Mn2InN (space group P4/nmm, #129) by r2SCAN meta-GGA => formation energy -0.32 eV/atom